First-principles data

We ran harmonic transition-state theory on rev-vdW-DF2 on H–I bond cleavage in adsorbed HI on Mo(111), leaving H* and I* (remark: this method missed its lab check on barriers) and found that its log10 of the forward rate constant in s⁻¹ (200 °C) is 12.1, its log10 of the forward rate constant in s⁻¹ (300 °C) is 12.3, its log10 of the forward rate constant in s⁻¹ (400 °C) is 12.4, its log10 of the backward rate constant in s⁻¹ (300 °C, per site at unit coverages) is -8.6 and its log10 of the reaction probability per collision from the gas (300 °C) is 0.0. When the reaction RhCp(CO)2* + O* → Rh(CO)2* + cyclo[CH(O)CHCHCHCH]* on Rh(111) precovered with 5.1 O per nm² (surface cell area 1.57 nm²) is calculated with harmonic transition-state theory on rev-vdW-DF2 (remark: this method missed its lab check on clean surfaces' barriers; the barrier may be too low, as DFT didn't follow the whole path; DFT didn't follow the whole path; may be too fast, as any rise to the separated fragments isn't counted), the log10 of the forward rate constant in s⁻¹ (200 °C, per site at unit coverages) is -11.1, the log10 of the forward rate constant in s⁻¹ (300 °C, per site at unit coverages) is -6.8 and the log10 of the forward rate constant in s⁻¹ (400 °C, per site at unit coverages) is -3.8. We ran harmonic transition-state theory on RPBE//rev-vdW-DF2 on the Langmuir–Hinshelwood step cyclo[C(C(CH)(CH2))CCHC(CH2)CHCH](a) + O(a) → cyclo[C(C(C)(CH2))CCHC(CH2)CHCH](a) + OH(a) over Ru(10-15) and found that its log10 of the forward rate constant in s⁻¹ (200 °C, per site at unit coverages) is -3.9, its log10 of the forward rate constant in s⁻¹ (300 °C, per site at unit coverages) is -0.9, its log10 of the forward rate constant in s⁻¹ (400 °C, per site at unit coverages) is 1.2 and its log10 of the backward rate constant in s⁻¹ (300 °C, per site at unit coverages) is -0.6. We ran harmonic transition-state theory on rev-vdW-DF2 on the bond scission of adsorbed HCOOH that gives COOH* and H* on iridium (111) (remark: this method missed its lab check on barriers) and found that its log10 of the forward rate constant in s⁻¹ (200 °C) is 5.9, its log10 of the forward rate constant in s⁻¹ (300 °C) is 7.0, its log10 of the forward rate constant in s⁻¹ (400 °C) is 7.7, its log10 of the backward rate constant in s⁻¹ (300 °C, per site at unit coverages) is 0.7 and its log10 of the reaction probability per collision from the gas (300 °C) is -3.4.